Simulation summary

- Li₄CuCl₅ (No. 160): vdW-DF-C09 mean electron effective mass 0.48 m_e
- C₂N₂S₂Se (No. 62), under biaxial strain of +1.2% in the (001) plane: HISS mean electron effective mass 0.78 m_e
- CaAgTeF (No. 129), +1% uniaxial strain parallel to [001]: HSE06 mean electron effective mass 0.24 m_e
- Rb₃NbTe₄ (No. 217): BEEF-vdW mean electron effective mass 0.86 m_e
- Ca₃BeN₂O (No. 123): HSE06 mean electron effective mass 0.37 m_e
- orthorhombic perovskite BaTiO₃, +1.5% shear, axes [010] and [100]: PBEsol mean electron effective mass 0.70 m_e; vs expt.: unstrained BaTiO3 (phase not stated): electron mass = 10 m_e (smallest effective mass, slightly oxygen-deficient)
- PbCd₂SeTe₂ (No. 156), at p = 2 GPa: r²SCAN mean electron effective mass 0.66 m_e
- C₂H₇N₃Se₂ (No. 2): HSE06+D3 mean electron effective mass 1.68 m_e
- PbHg2S2Se (Cmc21): PBEsol mean electron effective mass 0.89 m_e
- Rb₂SI₄ (No. 139): r²SCAN mean electron effective mass 0.55 m_e
- alpha-quartz GeO₂ (No. 152), -1% uniaxial strain parallel to [0001]: r²SCAN mean electron effective mass 0.41 m_e
- COSe (No. 160): TASK (remark: doubtful) mean electron effective mass 2.70 m_e
- NaC₉H₇O₇ (No. 2): PBEsol (remark: doubtful) mean electron effective mass 6.84 m_e
- zinc-blende BeTe: HSE06 mean electron effective mass 0.34 m_e
- NaFeAlH6 (P312), -1.5% biaxial strain in the (0001) plane: r²SCAN mean electron effective mass 1.08 m_e
- corundum-type In2O3 (R-3c): PBEsol mean electron effective mass 0.15 m_e; vs expt.: In2O3 (Ia-3): electron mass = 0.3 m_e (density-of-states)
- Ni2In-type BaF₂, at p = 8 GPa: HSE06 mean electron effective mass 0.55 m_e
- kesterite Cu₂ZnSiS₄: r2SCAN+D3(BJ) mean electron effective mass 0.25 m_e
- Cd3ZnS3Se (Amm2): LDA mean electron effective mass 0.09 m_e
- zinc-blende InP (No. 216): optB86b-vdW mean electron effective mass 0.04 m_e; vs expt.: electron mass = 0.08 m_e (zincblende, 298 K)
- LiAgC₂ (No. 187), under biaxial strain of -3% in the (0001) plane: HSE12 mean electron effective mass 0.33 m_e
- Li2MgSiS2Te2 (C2): WC mean electron effective mass 0.26 m_e
- BaZrO₃ (No. 140), +2.25% shear, axes [100] and [001]: WC (remark: doubtful: the result may have an error that comes from the set-up or the analysis) mean electron effective mass 0.50 m_e
- Cd₃Be₃Se₂Te₄ (No. 8): r²SCAN mean electron effective mass 0.18 m_e
- C₄H₃P₃ (No. 7): rVV10 mean electron effective mass 0.90 m_e
- CI₃F₃Si (No. 12), at p = 1.5 GPa: rVV10 mean electron effective mass 0.96 m_e
- 2H delafossite AgAlO₂: PBEsol mean electron effective mass 0.49 m_e
- YInPb₂O₇ (No. 74): r2SCAN+rVV10 mean electron effective mass 0.20 m_e
- Ti₂RuNiBi₂ (No. 122), under biaxial strain of -0.8% in the (001) plane: r2SCAN+SOC mean electron effective mass 0.96 m_e
- Mg₂Cd₂SSe₃ (No. 156): MS1 mean electron effective mass 0.18 m_e
- Rb₃TaTe₄ (No. 217): PBEsol mean electron effective mass 0.77 m_e
- Li₂CdGeSe₃Te (No. 8): PBEsol mean electron effective mass 0.16 m_e